compound, symmetry, system, theory, result
Sc₃Cu₂Zn₃, P6̄2m, -, HSE12, average DOS within approximately ±0.4 eV of the Fermi level 0.547 states/eV per atom
BaTa₄O₆, P4/mmm, "Sr dopant on a Ba site (SrBa), 1 in 4", vdW-DF2, average DOS within approximately ±0.4 eV of the Fermi level 0.210 states/eV per atom
In₅AlAs₆, P1̄, -, PBEsol, average DOS within approximately ±0.4 eV of the Fermi level 0.494 states/eV per atom
TaNb2Ru5, Pbam, "Ti substituting for Ta, 1 in 4", HSEsol, average DOS within approximately ±0.4 eV of the Fermi level 0.345 states/eV per atom
Cr6N2AsP, I-42m, -, WC, average DOS within approximately ±0.4 eV of the Fermi level 1.018 states/eV per atom; maximum local spin moment 0.001 Bohr magnetons
SrCa₂Zn₂Si₂, R3̄m, -, HSE06, average DOS within approximately ±0.4 eV of the Fermi level 0.297 states/eV per atom
Sr₂IrPt₃Al₄, C222, -, LDA, average DOS within approximately ±0.4 eV of the Fermi level 0.473 states/eV per atom
AlB2-type tungsten diboride, -, -, LDA, average DOS within approximately ±0.4 eV of the Fermi level 0.456 states/eV per atom
Ag6InAl, R-3, "neutral In interstitial, 32-atom cell", PBEsol, average DOS within approximately ±0.4 eV of the Fermi level 0.267 states/eV per atom
TaVMo8Si6, C2, "neutral V-on-Si antisite (next to 8 Mo and 2 Si), 32-atom cell", HSE06, average DOS within approximately ±0.4 eV of the Fermi level 0.519 states/eV per atom
Zr2V3Ru, P63/mmc, "Hf substituting for Zr, 1 in 12", BLYP, average DOS within approximately ±0.4 eV of the Fermi level 1.077 states/eV per atom
Si3C, P-3m1, "neutral Si vacancy (next to 4 Si), 32-atom cell", HSE06, average DOS within approximately ±0.4 eV of the Fermi level 0.133 states/eV per atom